Fe2Co5Ni (space group I4/mmm) by TM -> density of states within about 0.4 eV of the Fermi level 0.870 states/eV per atom, spin polarisation near the Fermi level -60.70 %, largest spin moment on one atom 2.694 μB
HfZr2B6 (space group P6/mmm) by GGA-PBEsol -> density of states within about 0.4 eV of the Fermi level 0.096 states/eV per atom
Mg3La3Ir2Au (space group P31m), neutral La vacancy, 27-atom cell by GGA-PBEsol -> density of states within about 0.4 eV of the Fermi level 0.570 states/eV per atom
WTiMo2S8 (space group P3m1), neutral S vacancy (VS) (site 7 of 8), supercell of 36 atoms by MGGAC -> density of states within about 0.4 eV of the Fermi level 0.180 states/eV per atom
Sr2Ag3AlSn4 (space group P-4m2), neutral Sn vacancy (VSn) (site 3 of 3), supercell of 30 atoms by HSE06 -> density of states within about 0.4 eV of the Fermi level 0.224 states/eV per atom
ZrCuGa (space group P-6m2), Hf replacing Zr (HfZr) (site 1 of 2), 1 of 12 replaced by BEEF-vdW -> density of states within about 0.4 eV of the Fermi level 0.624 states/eV per atom
ZrPtSi (space group P63mc), neutral Pt vacancy (VPt), supercell of 36 atoms by GGA-PBEsol -> density of states within about 0.4 eV of the Fermi level 0.293 states/eV per atom
Y4Cu2ZnGa (space group R-3m) by LDA -> density of states within about 0.4 eV of the Fermi level 0.893 states/eV per atom
NdBi2O4I (space group P4/mmm) by PBEsol+SOC -> density of states within about 0.4 eV of the Fermi level 0.620 states/eV per atom, largest spin moment on one atom 2.760 μB, largest orbital moment on one atom, in size 1.836 μB
SnGe7 (space group Imm2), neutral Ge vacancy (VGe) (site 5 of 7), supercell of 32 atoms by GGA-PBEsol -> density of states within about 0.4 eV of the Fermi level 0.224 states/eV per atom
4Hb-tantalum diselenide (space group P63/mmc), Y replacing Ta (YTa) (site 2 of 2), 1 of 12 replaced by rVV10 -> density of states within about 0.4 eV of the Fermi level 0.557 states/eV per atom
MgAg14Al (space group Amm2) by v2-sregTM (remark: doubtful) -> density of states within about 0.4 eV of the Fermi level 0.308 states/eV per atom